First-principles data

the reaction Ru(tmm)(CO)* → Ru(CO)* + tmm* on Ru(10-15), tmm: trimethylenemethane by rev-vdW-DF2 => Ru-C distance in the transition state (breaking bond) 3.11 Å, magnitude of the transition state's imaginary frequency (rigid slab) 110 cm-1, net Bader charge on the adsorbate in the transition state -0.75 e, zero-point correction to the forward barrier -0.09 eV
F outdiffusion at Mo(321) (stepped surface), F coverage 1.8 nm⁻², lowest-energy subsurface site (depth ≤ 2.15 Å) → lowest-energy adsorption site by rev-vdW-DF2 + harmonic transition-state theory (remark: not checked against measurements; a host atom moved far off its site) => log10 of the rate constant in s⁻¹ (200 °C) 8.7, log10 of the rate constant in s⁻¹ (300 °C) 9.3, log10 of the rate constant in s⁻¹ (400 °C) 9.8
alpha-quartz SiO2 (P3221), P on Si's site next to interstitial F, charge +1, spin 1/2, about C1 symmetry, nucleus: O with 2 Si at 1.60 to 1.63 Å, 2.41 Å from the atom with the most spin by r2SCAN on HSE06 geometries (remark: HSE06, which gave the structure, may spread the hole too far; in a test radical the isotropic part was over 25% off the all-electron value) => isotropic ¹⁷O hyperfine coupling a -6.89 MHz, axial ¹⁷O hyperfine coupling b (A∥ = a + 2b) -4.38 MHz
amorphous In-Zn-O with In:Zn = 1:3, O atom (bonded to 4 Zn; 2.90 Å from the defect) at interstitial H (charge -1; as H on metal; nearest metals Zn at 1.7 Å, Zn at 1.7 Å, In at 2.6 Å, Zn at 2.8 Å and Zn at 3.0 Å) by HSE06 on r2SCAN geometries (remark: such values missed their lab check; a learned potential made the glass; usually not the lowest form at this charge; includes a lasting rearrangement of the glass) => quadrupole coupling C_Q of ¹⁷O 1.28 MHz
the gas-phase ion-pair formation e⁻ + SiMe(NH2)3 → Si(NH2)3⁺ + CH3⁻ + e⁻ by r2SCAN-D4//ωB97X-D3(BJ) (remark: not checked against measurements) => thermochemical threshold energy at 0 K 9.26 eV
cyclo[CH(Si)CHCHCHCH] adsorbed on Si-terminated ZrSi2(021) (axes c < a < b) by optB88-vdW//rev-vdW-DF2 (remark: the same calculation in rev-vdW-DF2 missed its lab check) => formation energy (against SiH4(g), CH4(g) and H2(g)) 4.87 eV
cubic cobalt disilicide (CoSi2) (Fm-3m, No. 225), off-center substitutional Zr at the Co site by PBEsol + defect scattering theory (remark: not checked against measurements; may not be converged with the cell's size) => residual resistivity in the dilute limit 20.4 μΩ cm per at.%
cubic Pb3Y (Pm-3m, No. 221), cell and coordinates from the r²SCAN meta-GGA by r2SCAN + Boltzmann transport with a constant relaxation time (remark: this method missed its lab check on Hall coefficients for a constant mean free path) => ordinary weak-field Hall coefficient at 295 K (negative if electron-like) 0.481 ×10⁻¹⁰ m³/C